r²SCAN gives Y5Ni2As (space group Fmmm) a unit-cell parameter a of 10.66 Å, a lattice constant b of 10.66 Å and a cell parameter along the c axis of 12.97 Å. r²SCAN gives Nb substituting for Ta (site 1 of 3) in Ta2S3 (space group P6322) (1 in 24) a unit-cell parameter a of 5.740 Å, a cell parameter along the c axis of 12.57 Å, an average distance from the dopant site to its 6 nearest neighbors of 2.500 Å and a per-atom volume change ΔV/V0 of 0.098 %.